Simulation summary

## FrRuF₆ (R3̄m), V_F⁰ center, 24-atom host supercell, chemical potentials taken from the elemental phases
DFT-PBEsol results
formation energy: 3.67 eV

## MgIrZn (C2/m), Mg_Zn⁰ center, 36-atom host supercell, chemical potentials taken from the elemental phases
DFT-PBEsol results
formation energy: 0.47 eV

## Ti₂Pt₂Cu₂InAl (P4̄m2), V_Cu⁰ center, 32-atom host supercell, chemical potentials taken from the elemental phases
PET-OMAD-S (machine-learned potential) results
formation energy: 0.10 eV

## AuSb₂F₁₂ (P1̄), V_F⁰ center (site 2 of 6), 30-atom host supercell, chemical potentials taken from the elemental phases
DFT (LDA) results
remark: doubtful: it includes the strain energy of another functional's geometry
formation energy: 2.76 eV

## AuCuSn₂ (P1), Snᵢ⁰ center, 24-atom host supercell, chemical potentials taken from the elemental phases
DFT-PBEsol results
formation energy: 1.24 eV

## CrMn₅Fe₂ (I4/mmm), Fe_Mn⁰ center (next to 2 Cr, 4 Fe and 6 Mn), 32-atom host supercell, chemical potentials taken from the elemental phases
r²SCAN+rVV10 results
remark: doubtful: it includes the strain energy of another functional's geometry
formation energy: -0.27 eV

## La3Au8Al3 (P-1), neutral Au vacancy (site 1 of 4), 28-atom cell, from the pure elements
PET-MAD-S 1.6 (machine-learned potential) results
formation energy: 1.03 eV

## BeZnTe₂ (Cm), V_Te⁰ center (site 3 of 4), 32-atom host supercell, chemical potentials taken from the elemental phases
DFT-r2SCAN results
formation energy: 3.35 eV